Simulation summary

rutile HfO2 in P42/mnm, at 3 GPa
functional: GGA-PBE
lowest zone-centre optic mode frequency (negative when imaginary): 95.23 cm^-1
mean electronic dielectric constant ε_∞: 4.644
lab value: HfO2 (phase not stated) at ambient pressure: electronic permittivity = 4 (refractive index squared)